Simulation summary

PBEsol + defect scattering theory predicts that interstitial oxygen (O_{i}) in copper dialuminide (CuAl2) (I4/mcm) (remark: not checked against measurements) has a direction-averaged residual resistivity per atomic percent in the dilute limit of 7.92 μΩ cm per at.%.
optB88-vdW//rev-vdW-DF2 gives N2H4 adsorbed on W(110) (remark: the same calculation in rev-vdW-DF2 missed its lab check on binding energies) a free energy of adsorption with harmonic vibrational contributions at 200 °C and 10 Pa of -0.50 eV, a free energy of adsorption with harmonic vibrational contributions at 300 °C and 10 Pa of -0.24 eV and a free energy of adsorption with harmonic vibrational contributions at 400 °C and 10 Pa of 0.02 eV.
binary-encounter-Bethe (BEB) theory on Hartree-Fock orbitals with an ωB97M-V threshold gives gaseous FeF2(CO)4 (name: tetracarbonyldifluoroiron) (remark: not checked against measurements; Hartree-Fock's electronic state may differ from DFT's; a ground state's spin is unsure) an electron-impact total ionization cross section (TICS) at 10 eV of 0.0274 Å², an electron-impact total ionization cross section (TICS) at 12 eV of 0.140 Å², an electron-impact total ionization cross section (TICS) at 15 eV of 0.444 Å², an electron-impact total ionization cross section (TICS) at 20 eV of 1.91 Å², an electron-impact total ionization cross section (TICS) at 30 eV of 6.32 Å² and an electron-impact total ionization cross section (TICS) at 50 eV of 11.3 Å².
ωB97X-D3(BJ) gives gaseous MoCl(OH)⁻ (sextet, anion of: chloro(hydroxo)molybdenum) an energy of zero-point vibrations of 0.335 eV.
r²SCAN+rVV10 predicts that initially bare AlN(10-10), after replacing 4.3 N per nm² by 3 Cl each (0.93 nm² cell) (remark: a rebuilt layer, which a real surface needn't reach) has a back bonds broken per computational cell of 2.
r²SCAN+rVV10 gives an isolated slab with 4 metal-atom layers built from bulk P21/c ZrO2 in the (001) orientation (with 2 H2O taken up on each face per 27 Å² cell) (remark: not checked against measurements) a surface excess stress parallel to the cell edge of length 5.13 Å (positive values indicate tension) of 0.10 N/m, a surface stress perpendicular to the 5.13 Å cell edge (tensile positive) of 1.43 N/m and an abs. shear surface stress (along the 5.13 Å cell axis) of 0.55 N/m.
r2SCAN predicts that vacancy-mediated migration of gold in nickel monoaluminide (NiAl) (Pm-3m) (on Ni's site, paired with a vacancy of Ni) (remark: this method missed its lab check; an upper bound) has an activation energy of diffusion at a fixed vacancy concentration of 2.67 eV.
ωB97M-V without VV10//ωB97X-D3(BJ) gives gaseous Rh(Me-amd)(CO) (name: carbonyl(N,N'-dimethylacetamidinato)rhodium) a μ of 3.55 D.
r²SCAN + T-matrix and Boltzmann transport predicts that P on O's site in bixbyite In2O3 (Ia-3) (charge +1, P relaxed off the site, no free-carrier scattering, 1e20 defects/cm³) (remark: this method missed its lab check on dopants that give free carriers; the defect's scattering is probably a little low) has a LTC at room temperature with a 20 nm boundary MFP of 3.20 W/m-K, a LTC at room temperature with a 100 nm boundary MFP of 4.90 W/m-K and a LTC at room temperature with a 1000 nm boundary MFP of 7.94 W/m-K.
PBEsol on r²SCAN geometries gives glide on (111) with slip vector 1/2[1-10] in indium arsenide (InAs) (F-43m) (in the shuffle set) (remark: not checked against measurements) an unstable stacking-fault energy, also relaxed sideways of 660 mJ/m².
rev-vdW-DF2 gives Cu_6 supported on Si(100)(2×1)-H, two H per dimer (one on each dimer atom) (unreacted with the surface) (remark: the same calculation in r2SCAN+rVV10 missed its lab check; rests on an intact structure that is metastable against reacting with the surface; the flat form isn't level) an energy of the heaped or upright form less the flat-lying form of -0.15 eV.
r2SCAN predicts that an O atom (bonded to 1 In, 1 Ga and 2 Zn; 3.27 Å from the defect) at an O vacancy (charge 0; the missing O was bonded to 1 In, 1 Ga and 1 Zn; nearest metals Ga at 1.5 Å, In at 1.9 Å, Zn at 2.5 Å, Ga at 3.4 Å and Zn at 3.5 Å) in amorphous InGaZnO_x (In/Ga/Zn molar ratio 2/1/1) (remark: such values missed their lab check; a learned potential made the glass) has a ¹⁷O C_Q of 3.68 MHz and an electric field gradient asymmetry parameter of 0.63.
HSE06 gives O_i defect in amorphous In-Ga-Zn oxide, cation ratio In:Ga:Zn = 4:1:1 (at a site where it rests at charge 0 as a peroxide ion, with O bonded to Zn at 2.01 Å, In at 2.21 Å, In at 2.65 Å, and O bonded to In at 2.20 Å, In at 2.26 Å) (remark: a learned potential made the glass; not checked against measurements, and a related check on crystals missed; one site in one model; includes a lasting rearrangement of the glass) a (0/2-) transition level above the valence band of 2.00 eV.
r²SCAN+rVV10 gives ZB AlN containing 6.25% boron (cation basis) (stress-free, one quasi-random Al45B3N48 cell) a mean qB(Al) of 2.49 e, a mean qB(B) of 2.17 e and a mean qB(N) of -2.47 e.
r2SCAN gives an O atom (bonded to 2 In and 2 Zn at 1.99 to 2.24 Å) in amorphous In-Zn oxide (In:Zn = 1:2) (defect-free, quenched sample 2) (remark: such values missed their lab check; a learned potential made the glass) a ¹⁷O C_Q of 2.44 MHz and an electric field gradient asymmetry parameter of 0.51.
HSE06 predicts that interstitial molybdenum (Mo_{i}) in GaAl7N8 (Cm) (an ordered alloy) (remark: a lower state may be missing; this method missed its lab check on levels) has a no-phonon line energy for hole trapping by the defect in charge state +1 of 2.66 eV, a structural relaxation energy after a defect of charge +1 captures a hole of 0.64 eV, a mean phonon energy of the q → q + 1 hole-capture transition with q = +1 of 86 meV, a Huang–Rhys factor (lower bound) for hole capture in the +1 charge state of 7.4, a classical barrier ΔEb for non-radiative hole capture in the +1 charge state of 1.60 eV and an emission peak energy for radiative hole capture in charge state +1 of 2.02 eV.
r²SCAN+rVV10 predicts that the etch step (*Ge)3GeH + CF2(g) → (*Ge)2GeH-CF2-*Ge (CF2 inserting into the Ge-Ge back bond) on Ge(111), with one H on each top Ge atom (1.25 nm² cell) has a length of the new Ge-C bond in the product (shorter of two) of 1.94 Å and a length of the new Ge-C bond in the product (longer of two) of 2.05 Å.
RPBE on r²SCAN geometries gives Ru migration by the vacancy mechanism in TaSi2 (P6222) (on Ta's site, paired with a vacancy of Ta) (remark: the same calculation in r2SCAN missed its lab check; an upper bound) an activation energy of diffusion at a fixed vacancy concentration of 5.26 eV.
RPBE ΔSCF on r²SCAN+rVV10 geometries predicts that a surface Ru atom (bonded to 9 Ru, and to Cl of the adsorbate; level with the adsorbate-free surface's top heavy atom; one of 3 alike) beside the adsorbed product of the step MoO2Cl2 → MoO2Cl* + Cl* on bare Ru(0001) (coverage 0.99 per nm²) (remark: its lab check passed, but had no case like this; the product may have lower forms) has an EB(Ru 3d5/2) (EF = 0, calibrated to one experimental line) of 279.74 eV and a Ru 3d5/2 binding energy shift relative to the substrate peak of -0.26 eV.
CCSD(T)//ωB97X-D3(BJ) predicts that the GeH(thf)⁻/GeH2(thf) DEA channel (gas phase, H atom loss, product anion as loosely associated fragments) (thf: tetrahydrofuran) (remark: not checked against measurements) has a thermodynamic threshold energy at 0 K of 2.24 eV.
RPBE//r²SCAN+rVV10 predicts that the reaction Zr* + 4 F* + CO(g) → Zr vacancy + ZrF4(CO)(g) at a top Zr atom (originally bonded to 6 F) on β-ZrF4(100) (1.54 nm² cell) (remark: not checked against measurements) has a ΔE_overall per atom removed of 0.55 eV.
r²SCAN on HSE06 geometries predicts that a vacancy on the yttrium sublattice (VY) in cubic yttrium oxide (charge +1, spin 1, on the Y site with 6 O at a mean 2.28 Å, about C1 symmetry, nucleus: O with 1 O at 1.32 Å and 2 Y at 2.58 to 2.62 Å, 3.84 Å from the atom with the most spin, mean of 2 alike) (remark: the state is in doubt; the sign means little, as η is near 1) has a CQ(¹⁷O) of 14.7 MHz.
r2SCAN gives osmium on the hafnium site (OsHf) in m-hafnium oxide (net spin 3 μB at charge +1 and 2 μB at charge 0) (remark: the host also self-traps holes; such values missed their lab check) a FWHM at 0 K of the luminescence from hole capture by a centre of charge 0 of 0.48 eV.
HSE06 gives interstitial platinum (Pt_{i}) in magnesium oxide (MgO) (Fm-3m) (with the pure elements as reservoirs) (remark: a lower state may be missing; the guest may have taken a host atom's site; a hybrid suits this metal reservoir poorly; not checked against measurements) a formation energy (charge +4, Fermi level at VBM) of 3.40 eV.